Simulation summary

Q: What does r²SCAN give for WGe2 (Pnma)?
A: The average volume per atom is 15.7 Å3/atom.

Task: estimate the r2SCAN+rVV10 result for the zinc gallium tin antimonide ZnGaSnSb<sub>3</sub> (Cm, no. 8).
Answer: average volume per atom 30.2 Å3/atom